Computed values

Task: estimate the r²SCAN+rVV10 result for monoclinic Ba₃O₂At₂ (No. 12).
Answer: electron effective mass along b 0.44 m0, electron m* at 4° relative to the c axis 0.67 m0 and m_e* at 4° from the (100) plane normal 1.4 m0

Q: What does r²SCAN give for hexagonal Sc₆IrGe₂ (scandium iridium germanide) (No. 189)?
A: The magnon band width is 296 meV.